First-principles data

the gas-phase dissociative ionization e⁻ + SnEtCl3 → SnEtCl2 + Cl⁺ + 2 e⁻ by CCSD(T)//ωB97X-D3(BJ) (remark: not checked against measurements) → 0 K thermochemical threshold energy 16.67 eV
α-cristobalite SiO2(101) with 4.9 single silanols per nm², reaction O-Hf(NEtMe)3* + AcOH → O-Hf(NEtMe)2(OAc)* + HNEtMe (co-reactant's ligand exchange; following O-H* + Hf(NEtMe)4 → O-Hf(NEtMe)3* + HNEtMe; the grafted Hf is bonded to one O and one OH of the surface), 1.63 nm² cell by r2SCAN+rVV10 (remark: the saddle may be that of another motion) → transition-state interatomic distance of the Hf–O bond made in the reaction 3.37 Å, lower bound on the size of the imaginary frequency along the reaction coordinate at the TS 42 cm-1
C (space group Fd-3m), Ge on C's site next to interstitial H, net spin 1 μB at charge 0 and 0 μB at charge -1, in a metastable form at charge 0 by DD-r2SCAN + one-dimensional multiphonon theory with HSE06 coupling (remark: the pair isn't bound at some charges; other routes probably dominate; such values missed their lab check badly, and real capture can be far faster) → direct MPE electron capture cross section at room temperature (initial charge 0) 2e-24 cm²
hydroxylated α-Al2O3(0001), with 15.3 bridging OH per nm², reaction O-H* + (O)2ZrCl2* → (O)3ZrCl* + HCl (later ligand exchange; following O-H* + ZrCl4 → O-ZrCl3* + HCl and then O-H* + O-ZrCl3* → (O)2ZrCl2* + HCl; the grafted Zr is bonded to two O and one OH of the surface), 1.37 nm² cell by r2SCAN+rVV10 (remark: other bonds change too) → zero-point vibrational energy (ZPVE) correction to the reaction energy for forming the separated products -0.17 eV
wurtzite GaN (space group P63mc), boron-for-gallium substitution next to a manganese-for-gallium substitution, charge +1, spin 3/2, about C1 symmetry, nucleus: Ga with 4 N at 1.93 to 2.01 Å, 3.24 Å from the atom with the most spin by r2SCAN on HSE06 geometries → nuclear quadrupole coupling constant (NQCC) of gallium-69 16.0 MHz, integrated spin magnetization in the atom's Voronoi volume 0.011 electrons
Si-O hydrolysis in Si(OH)3-OSi(NH2)3 (SiON cluster model, aqueous, H3PO4-assisted), 3 added explicit waters, c(etchant) = 1 mol/L, associative path instead of the lowest path located by PBE0-D3(BJ)/SMD//B3LYP-D4 (remark: this method missed its lab check) → overall free-energy barrier ΔG‡ (25 °C, largest climb from the reactants or any earlier minimum) 84.1 kJ mol⁻¹
bare (001) surface of monoclinic HfO2, F atom (bonded to Mo; F-Mo 1.81 Å; one of 2 alike) of intact adsorbed MoF6, adsorbate coverage of 0.95 per nm² by PBEsol ΔSCF on r2SCAN+rVV10 geometries (remark: not checked against measurements; the surface is metastable, as it has a lower form; partly dissociated, with a bond stretched by over 18%; at best metastable, as a reacted form is lower; a bond of the surface opens; less sure, as electrons probably drifted into a level that the hole pulls down) → F 1s binding energy shift relative to F bonded to Mo in gas-phase MoF6 -1.86 eV
adsorbed Sb monomer at a type-B step (triangular microfacet) on Ir(111) by transition-state theory on RPBE with r2SCAN+rVV10's prefactor (remark: the same calculation in r2SCAN+rVV10 missed its lab check on barriers) → hopping rate per path for step descent at 25 °C 650 s⁻¹, hopping rate per path for step descent at 100 °C 53000 s⁻¹, hopping rate per path for step descent at 250 °C 8.1e+06 s⁻¹, hopping rate per path for step descent at 400 °C 1.3e+08 s⁻¹
amorphous In-Ga oxide (In:Ga = 2:1), O atom (bonded to 2 In and 1 Ga; 3.35 Å from the defect) at interstitial H (charge -1; as H on metal; nearest metals In at 1.8 Å, In at 2.0 Å, In at 3.0 Å, In at 3.4 Å and Ga at 3.5 Å) by LAK on r2SCAN geometries (remark: such values missed their lab check; a learned potential made the glass; usually not the lowest form at this charge; includes a lasting rearrangement of the glass) → ¹⁷O QCC (C_Q) 5.11 MHz
hydroxyl-terminated bixbyite Y2O3(111) with 3.1 bridging OH groups per square nanometer, band of the rock of CH3 bonded to Si (the highest in wavenumber of 3 such; 3 modes per cell) at the reacting site after the step O-H* + SiMe3(NMe2) → O-SiMe3* + HNMe2, 1.9 nm² surface cell by DFT-PBEsol (remark: not checked against measurements; the product may have lower forms) → absolute IR intensity A per cell (E-field perpendicular to the surface) 14 km/mol
[Pt(NO3)(H2O)3]⁺(aq) + NO3⁻(aq) ⇌ [Pt(NO3)2(H2O)2](aq) + H2O, ligand, in any protonation state: nitrate by LC-ωPBE-D3(BJ)/SMD//B3LYP-D4 with no outer waters (remark: the same calculation in ωB97M-V/SMD missed its lab check; the method's mean absolute error on like measurements is 10.4 log units) → log10 K_assoc at T = 25 °C 2.3
hydroxylated wurtzite ZnO(10-10) with 3.0 terminal OH, 3.0 bridging OH and 3.0 H2O per nm², C atom (in C5HF6O2; bonded to H and 2 C) of reacted hexafluoroacetylacetone (enol) (split into C5HF6O2 (on Zn) and H (on O)), adsorbate coverage of 0.75 per nm² by HSE06 ΔSCF on r2SCAN+rVV10 geometries (remark: its lab check passed, but had no case like this; other products may be lower) → C 1s binding energy (referenced to the vacuum level of the adsorbate-free surface, calibrated to one measured line) 289.67 eV
cubic ZrN (space group Fm-3m), iron-for-nitrogen substitution, rich limits from the elemental reference phases or the onset of spontaneous vacancy formation, neglecting secondary compound phases by DFT-r2SCAN (remark: not checked against measurements) → dissolution energy of Fe from bulk Fe (Zr-rich) 3.03 eV, dissolution energy of Fe from bulk Fe (N-rich) 5.24 eV
subsurface F interstitial at the Si-terminated ZrSi2(021) surface, axes c < a < b, the most weakly bound atom of an adsorbed layer of 4.9 F atoms/nm² (3 per cell), with the others left on the surface, most stable site up to 2.58 Å deep by rev-vdW-DF2 (remark: metastable, as a structure with another adatom moved lies lower) → vertical position of F above the clean surface's outermost atoms -2.83 Å, minimum F–Si interatomic distance 1.75 Å, minimum F–Zr interatomic distance 2.17 Å, r(F···F) to the closest other F in the layer 3.85 Å, net Bader charge of F -0.95 e
cubic Zn4SeS3 (space group P-43m), tellurium-for-selenium substitution, ordered alloy by DFT-r2SCAN → Bader charge of the Te atom in charge state 0 -0.61 e
clean Cu(100) surface after uptake of 7.9 S atoms/nm², 1.01 nm² supercell by r2SCAN+rVV10 → number of back bonds broken in the simulation cell 0